Calculated properties

With DFT-LDA, we obtain for W4AgRhAl6 (space group P-3m1) (remark: doubtful: it includes the strain energy of another functional's geometry) an E_form of -0.13 eV per atom.

Calculations on C₄H₁₀N₄O₂ (space group No. 2) (under 1 GPa pressure) with r²SCAN+D3(BJ) (remark: doubtful: the cells may differ in a second way, such as a distortion that only some of them made, so their differences needn't come from the stated change) yield a mh* (harmonic average over directions) of 5.349 m₀.

Calculations on BMg₃N₃ (space group No. 123) with HSE12s yield a calculated band gap of 1.38 eV.

With DFT (PBEsol), we obtain for the V-Co compound V₃Co₇ (space group No. 12) ((100)-plane biaxial strain: +1%, cell clamped out of plane) a calculated band gap of 0.00 eV.

Calculations on the Co-Ni-Cu compound Co₄NiCu₃ (space group No. 166) with AM05 (remark: doubtful: it includes the strain energy of another functional's geometry) yield an E_form of 0.13 eV per atom.

Calculations on Mg₅S₄Te₂Zn (space group No. 156) with DFT (r2SCAN) yield an average volume per atom of 25.4 Å3/atom.

Calculations on Al₂InP₂Sb (space group No. 44) with PET-OMAD-S (machine-learned potential) yield an E_form of -0.29 eV per atom.

With DFT (r2SCAN), we obtain for the Nb-Ag compound NbAg₂ (space group No. 71) a near-Fermi-level density of states (DOS, window half-width ≈ 0.2 eV) of 0.416 states/eV per atom and an average electron speed at the Fermi level of 4.369 10⁵ m/s.

Calculations on the lanthanum cobalt ruthenium germanide La₂Co₃RuGe₄ (space group No. 115) with PET-OMat-S (machine-learned potential) (remark: without LO-TO splitting) yield an ω_max(Γ) of 294 cm-1.

With DFT (r2SCAN), we obtain for Cs5AuO2Te (space group P4/mmm) (remark: doubtful) an electron effective mass m* of 1.03 m₀.

Calculations on the zinc cadmium sulfide Zn₂CdS₃ (space group No. 36) with hybrid DFT (HSE06) yield a calculated band gap of 2.86 eV.

With DFT (r2SCAN), we obtain for the strontium tin sulfide SrSnS₃ (space group No. 221) (under 12 GPa pressure) a near-Fermi-level density of states (DOS, window half-width ≈ 0.2 eV) of 0.298 states/eV per atom, a VRH shear modulus G of 47.97 GPa, a Young's modulus (Voigt–Reuss–Hill average) of 126.6 GPa, a C11 of 222.6 GPa, a C12 of 63.88 GPa and a C44 of 33.83 GPa.